First-principles data

formula	space group	system	observed	theory	calculated band gap [eV]
Mg2Pd3Sb(11-20) surface	P-3m1, No. 164	9.1 Å film	-	HSEsol+SOC	0.00
Hf2MnRh	-	(110) film, about 9 Å thick, with Fe for the outermost Mn	-	r²SCAN	0.00
IrBiP	P21/c	(001) surface, 8.8 Å film	-	HSE06	0.00
Ba2Sr6Au(1 1 1) surface	Fm-3m, No. 225	7.0 Å film	-	HSE06	0.00
Y3PtPd2In3	P-62m	(10-10) surface, 13.1 Å film	-	HSE06	0.00
Ca5Pd4Au	P4/mmm, No. 123	-	-	HSE06	0.00
vanadium mononitride(1 1 0) surface	I41md, No. 109	5.6 Å film	bulk VN (NaCl type, Fm-3m): band gap = 0 eV (a metal, no gap)	HISS	1.34
Ca2Pd6Sb(0 0 1) surface	C2/m, No. 12	12.1 Å film	-	HSE06	0.00
MoCoNi2Si5(1 0 0) surface	Imm2, No. 44	5.7 Å film	-	r²SCAN	0.00
CdHg2Se2Te(1 1 0) surface	Cmc21, No. 36	6.6 Å film	-	HSE06	1.99
Mg3Hf2TiPd6	Cmmm	-	-	HSE12	0.00
Ag2SiS3(1 0 0) surface	Cmc21, No. 36	5.7 Å film	-	LAK	2.68
YIrGa	Pnma, No. 62	-	-	PBEsol	0.00
BaHfSe3(0 0 1) surface	Cmcm, No. 63	10.4 Å film	-	r²SCAN	1.54
PtNiCu2Al6	Cm, No. 8	-	-	HSE06	0.00
SbSeCl	R-3m, No. 166	-	-	PBEsol+D3(BJ)	0.77